{"compound": "amorphous InGaZnO4 (cooled at 3 K/ps)", "system": "Zn atom (bonded to 4 O at 1.97 to 1.99 Å), defect-free, quenched sample 8", "method": "r2SCAN with semicore states", "remark": "such values missed their lab check; a learned potential made the glass", "⁶⁷Zn quadrupolar coupling constant C_Q [MHz]": -16.9}